Calculated properties

* HfZr2TiSe8 (space group R3m), at 4 GPa: GGA-PBEsol (remark: doubtful: the average over energy may be far from the value at the Fermi level itself, and can even change the other way) density of states within about 0.4 eV of the Fermi level 0.410 states/eV per atom
* NbW3S6Se2 (space group P3m1, #156): PBE+D3(BJ) computed band gap 0.0 eV
* CsLiSnN2 (space group P-4m2, #115), (001) plane strained biaxially by +1%, remaining dimensions unchanged: GGA-PBEsol hole mass (harmonic mean over directions) 1.551 m_e, energy relative to the unstrained cell 1.509 meV/atom, mean in-plane stress, positive in tension 1.429 GPa
* NaBaBi (space group P-62m, #189), biaxial ε∥ = +1.5%, (0001) plane: GGA-PBEsol computed band gap 0.3 eV
* GeSi11 (space group Pmm2, #25): HSE06 hybrid DFT computed smallest direct gap 1.325 eV
* Na4LiBr5 (space group I4/mmm), +1% uniaxial strain along [001]: GGA-PBE lowest optical phonon at the zone centre (negative if imaginary) -99.76 cm⁻¹, mean electronic relative permittivity 2.910
* TaAs2 (space group I4/mmm): PBE+D3(BJ) density 11.23 g/cm³, mean distance to the nearest neighbour 2.764 Å, lattice constant a 3.397 Å, lattice constant c 8.473 Å, mean distance from the Ta site to its 8 nearest neighbours 2.770 Å [measured: TaAs2 (NbAs2 type, C2/m): density 10.34 g/cm³ (X-ray density, X-ray diffraction)]
* TeI, sheet, +0.75% biaxial strain in its plane: PBE+D3 electron effective mass 0.22 m_e
* WSSe (space group P-6m2), at 3 GPa: GFN1-xTB (tight binding) volume 17 Å³/atom
* MgZnO2 (space group C2/m): GGA-PBEsol static dielectric constant 16
* Cu4SnSb10 (space group R3m, #160): rev-vdW-DF2 computed band gap 0.0 eV
* Mg3Hg3Se5S (space group Cm, #8), biaxial ε∥ = +1.5%, (001) plane: GGA-PBE (remark: doubtful: the gap is so narrow that the bands may be inverted) electron effective mass 0.04 m_e
* Ba2CaTi3O9 (space group P-3m1, #164): rigid-ion Morse (force field) volume 12 Å³/atom
* TiWS2Se2, isolated sheet: r2SCAN meta-GGA (remark: doubtful) density of states at the Fermi level 0.418 states/eV per atom
* Cs2NaLaCl6 (space group P4/mmm, #123), P = 6 GPa: GGA-PBEsol electron effective mass 1.10 m_e
* NbW2ReS8 (space group Pmm2, #25), biaxial ε∥ = -2.4%, (010) plane: rev-vdW-DF2 volume 17 Å³/atom
* Rb4PCl (space group P-6m2, #187): GGA-PBE volume 39 Å³/atom
* Zn3SeTe2 (space group I-4m2, #119): DFT-LDA formation energy -0.5 eV/atom
* BeHgZn2Te4 (space group Pm), +4.5% biaxial strain in the (001) plane, other dimensions held: GGA-PBEsol mean distance to the nearest neighbour 2.626 Å, shortest distance from Hg to its first shell of neighbours 2.821 Å, longest distance from Hg to its first shell of neighbours 2.858 Å
* SnSSe (space group P2/m), +3% uniaxial strain along [001]: MACE-MPA-0+D3(BJ) (machine-learned potential) volume 24 Å³/atom
* VOTe (space group Pmn21, #31): GGA-PBEsol density 5.780 g/cm³, mean distance to the nearest neighbour 2.208 Å, lattice constant a 3.070 Å, lattice constant b 6.666 Å, lattice constant c 5.462 Å, mean distance from the V site to its 3 nearest neighbours 1.909 Å
* Ta3VO10 (space group Pm, #6), biaxial ε∥ = +0.75%, (100) plane: GGA-PBEsol (remark: without LO-TO splitting) highest zone-center phonon 962 cm-1
* KLaSiS4 (space group P21/m, #11): BLYP+D3(BJ) hole mass (harmonic mean over directions) 0.727 m_e
* FeNiSi4 (space group P4/mmm, #123): r2SCAN meta-GGA density 4.929 g/cm³, mean distance to the nearest neighbour 2.303 Å, lattice constant a 3.775 Å, lattice constant c 5.364 Å, mean distance from the Fe site to its 8 nearest neighbours 2.297 Å
* CuAl (space group P-6m2, #187), ε_[0001] = -2.25%, uniaxial: GGA-PBE (remark: without LO-TO splitting) highest zone-center phonon 319 cm-1
* SnSiGe2 (space group P3m1), -1.2% uniaxial strain along [11-20]: GGA-PBE mean transverse strain 0.251 %
* ZrVWC2 (space group R3m, #160), biaxial ε∥ = -1.2%, (0001) plane: TPSS density of states within about 0.2 eV of the Fermi level 0.358 states/eV per atom
* SnGeBiSb3Te8 (space group Pm, #6): SCAN (remark: doubtful: it includes the strain energy of another functional's geometry) formation energy 0.0 eV/atom
* KSn2Cl5 (space group I4/mcm, #140), P = 2 GPa: r2SCAN meta-GGA hole mass (harmonic mean over directions) 1.124 m_e
* Sc2PBr (space group P4/mmm, #123): RPBE volume 19 Å³/atom
* In2Al3P2As3 (space group R3m, #160): MACE-MPA-0+D3(BJ) (machine-learned potential) volume 24 Å³/atom
* HfTiO4 (space group I-4m2, #119), (001) plane strained biaxially by -2.4%, remaining dimensions unchanged: GGA-PBEsol computed smallest direct gap 2.702 eV